Computed values

DFT-PBEsol gives randomly distributed Al_Cu substitutional defects in CuAl [C2/m, no. 12] (24% of Cu sites, equivalent to 12.0 per 100 total lattice sites) a typical nearest-neighbor distance d(Cu–Cu) of 2.59 Å, a typical distance d(Cu–Al) to the closest Al atom of 2.45 Å and a typical nearest-neighbor distance d(Al–Al) of 2.66 Å.

DFT-PBEsol predicts that randomly distributed Cu_Al substitutional defects in CuAl2 [I4/mcm, no. 140] (4% of Al sites, equivalent to 2.9 per 100 total lattice sites) has a typical nearest-neighbor distance d(Cu–Cu) of 2.39 Å, a typical distance d(Cu–Al) to the closest Al atom of 2.54 Å and a typical nearest-neighbor distance d(Al–Al) of 2.70 Å.